{"formula": "Pt", "sg": "Fm-3m", "xc": "GGA-PBEsol", "electronic density of states near the Fermi level (within about 0.2 eV) [states/eV per atom]": 1.797, "mean Fermi velocity ⟨vF⟩ [10⁵ m/s]": 4.339}